Computed values

Calculations on a surface Co atom (bonded to 9 Co, and to 2 C of the adsorbate; 0.1 Å above the adsorbate-free surface's top heavy atom) beside intact adsorbed CoCp2 on pristine cobalt (0001) substrate (surface concentration Γ = 1.19 nm⁻²) with r2SCAN+rVV10 (remark: partly dissociated, with a bond stretched by over 18%; at best metastable, as a reacted form is lower) yield a minimum bond distance r_min(Co–Co) of 2.45 angstrom, a length of the longest cobalt–cobalt bond of 2.52 angstrom, a closest Co–C contact distance to the adsorbate of 2.33 angstrom and a longest Co–C(ads) bond length of 2.40 angstrom.